Calculated properties

| crystal | space group | functional | calculated band gap [eV] |
|---|---|---|---|
| InSbS2 | Cm | RS-DDH | 0.7 |
| Zr3Ni2Si4 | C2/m, #12 | HSE12s | 0.0 |